Simulation summary

r2SCAN meta-GGA gives B4NbSc (P6/mmm) a formation energy of -0.95 eV/atom.
r2SCAN meta-GGA gives Ge4SSe3 (P-1) (remark: doubtful: it includes the strain energy of another functional's geometry) a formation energy of -0.22 eV/atom.
DFT (PBEsol) predicts that LiLaHfTiO6 (F-43m) has a formation energy of -3.15 eV/atom.
DFT (PBEsol) gives Hf3O6Sr (P4/mmm) (remark: doubtful) a formation energy of -2.69 eV/atom.
rev-vdW-DF2 predicts that O6Pb2SbTa (Pmm2) has a formation energy of -1.84 eV/atom.
PBE+U predicts that Eu2IrPd3Si4 (C222) has a formation energy of -0.78 eV/atom.
r²SCAN+rVV10 predicts that Cd3GeO4 (Cm) has a formation energy of -1.24 eV/atom.
DFT (PBE) gives AlCd3InO6 (R3m) (remark: doubtful: it includes the strain energy of another functional's geometry) a formation energy of -1.50 eV/atom.
PET-OMAD-S (machine-learned potential) predicts that CdPbSe2 (R-3m) has a formation energy of -0.50 eV/atom.
DFT (PBE) gives C2DyFe8Tm (P6/mmm) a formation energy of -0.13 eV/atom.
DFT-LDA gives CrCuSeTe (P3m1) (remark: doubtful: it includes the strain energy of another functional's geometry) a formation energy of -0.03 eV/atom.
DFT (PBE) predicts that rhombohedral BFO (R3c) (remark: not the ground state) has a formation energy of -1.17 eV/atom.